DFT results

At the r²SCAN ΔSCF on r²SCAN+rVV10 geometries level, a C atom (in CO; bonded to O, and to 2 Si of the surface) of reacted CO (inserted into a surface Si-Si bond) on bare Si(111), with adatoms and rest atoms (2×2) (coverage 0.65 per nm²) (remark: not checked against measurements; the real surface's full reconstruction is left out; other products may be lower) shows a C 1s binding-energy shift excluding final-state relaxation, relative to C bound to O in gaseous CO of -0.04 eV.